DFT results

At the DFT (r2SCAN) level, LaIrSbO (space group P4/nmm) shows a mass per unit volume of 9.68 g/cm³, a formation energy ΔE_cp relative to the most competing phases of 9 meV per atom, a cohesive energy (E_coh) of 6.03 eV/atom and a total DOS at the Fermi energy of 0.31 per eV per atom. According to DFT (r2SCAN), NbReSi4 (space group Cmmm) has a mass per unit volume of 7.96 g/cm³, a cohesive energy (E_coh) of 5.86 eV/atom and a total DOS at the Fermi energy of 0.09 per eV per atom. At the DFT (r2SCAN) level, B2O3 (space group P32, #145) shows a mass per unit volume of 3.15 g/cm³, a formation energy ΔE_cp relative to the most competing phases of 31 meV per atom and a cohesive energy (E_coh) of 6.69 eV/atom. In the lab, B2O3 (amorphous) shows a density of 1.844 g/cm³ (298 K, glass, 18-25 C). In the lab, B2O3 (phase not stated) shows a cohesive energy of 3145.7 kJ/mol (298 K, standard enthalpy of atomisation). At the DFT (r2SCAN) level, BaCd2 (space group P63/mmc, #194) shows a mass per unit volume of 6.68 g/cm³, a formation energy ΔE_cp relative to the most competing phases of 33 meV per atom, a cohesive energy (E_coh) of 1.74 eV/atom and a total DOS at the Fermi energy of 0.73 per eV per atom. According to DFT (r2SCAN), Co2AsO6 (space group C2/m, #12) has a mass per unit volume of 5.01 g/cm³, a formation energy ΔE_cp relative to the most competing phases of 43 meV per atom and a cohesive energy (E_coh) of 4.46 eV/atom. According to r2SCAN+rVV10, TlBiTe2 (space group C2/m) has a mass per unit volume of 8.08 g/cm³ and a cohesive energy (E_coh) of 2.78 eV/atom. Experimentally, TlBiTe2 (R-3m) has a density of 8.06 g/cm³. According to DFT (r2SCAN), Pu2RuSi3 (space group Fmmm, #69) has a mass per unit volume of 9.65 g/cm³, a formation energy ΔE_cp relative to the most competing phases of 130 meV per atom, a cohesive energy (E_coh) of 5.08 eV/atom and a total DOS at the Fermi energy of 1.03 per eV per atom. According to DFT (r2SCAN), CaPt5 (space group P6/mmm, #191) has a mass per unit volume of 15.50 g/cm³, a formation energy ΔE_cp relative to the most competing phases of -27 meV per atom, a cohesive energy (E_coh) of 5.67 eV/atom and a total DOS at the Fermi energy of 0.52 per eV per atom. According to vdW-DF-cx, TlCaI3 (space group R3c, #161) has a mass per unit volume of 4.94 g/cm³ and a formation energy ΔE_cp relative to the most competing phases of 45 meV per atom. At the DFT (r2SCAN) level, Li3CuS2 (space group R-3c, #167) shows a mass per unit volume of 2.53 g/cm³, a formation energy ΔE_cp relative to the most competing phases of 71 meV per atom and a cohesive energy (E_coh) of 3.54 eV/atom. At the DFT (r2SCAN) level, AcCuO3 (space group Pm-3m, #221) shows a mass per unit volume of 9.38 g/cm³, a formation energy ΔE_cp relative to the most competing phases of -76 meV per atom, a cohesive energy (E_coh) of 5.47 eV/atom and a total DOS at the Fermi energy of 0.07 per eV per atom. According to DFT (r2SCAN), K4CoH6 (space group Im-3m, #229) has a mass per unit volume of 1.61 g/cm³, a formation energy ΔE_cp relative to the most competing phases of 85 meV per atom, a cohesive energy (E_coh) of 2.22 eV/atom and a total DOS at the Fermi energy of 0.23 per eV per atom.